DFT results

| Crystal | System | Theory | Remark | Change in vacuum level on adsorption (after minus before) [eV] |
|---|---|---|---|---|
| clean α-Al2O3(0001) | reacted HCOOH (split into CHO2 (on Al) and H (on O)), adsorbed at a surface density of 0.73 × 10¹⁴ per cm² | r2SCAN on r2SCAN+rVV10 geometries | other products may be lower | 0.37 |
| HfO2(-111) (monoclinic, fluorinated, F coverage 18.3 nm⁻²) | intact adsorbed acetic acid, adsorbed at a surface density of 0.76 × 10¹⁴ per cm² | r2SCAN on r2SCAN+rVV10 geometries | the surface is metastable, as it has a lower form; a bond of the surface opens | -0.78 |
| α-cristobalite SiO2(101) with 4.9 single silanols per nm² | adsorbed product of the step O-Si(nPr)Cl2* + H2O → O-Si(nPr)Cl(OH)* + HCl (earlier: Si(nPr)Cl3 binds at O-H and loses Cl as HCl), coverage 0.61 per nm² | r2SCAN on r2SCAN+rVV10 geometries | the product may have lower forms | -0.07 |
| Si(100)(2×1) with 0.5 ML OH and 0.5 ML H paired on each dimer, with OH confined to one side of the row | reacted 3-hexyne (inserted into a surface Si-Si bond), adsorbed at a surface density of 0.85 × 10¹⁴ per cm² | r2SCAN on r2SCAN+rVV10 geometries | other products may be lower | -0.35 |
| β-Si3N4 (0001) with surface densities of 6.0 nm⁻² for NH2 and 6.0 nm⁻² for NH | intact adsorbed AlCl3, adsorbed at a surface density of 0.67 × 10¹⁴ per cm² | r2SCAN on r2SCAN+rVV10 geometries | - | 1.38 |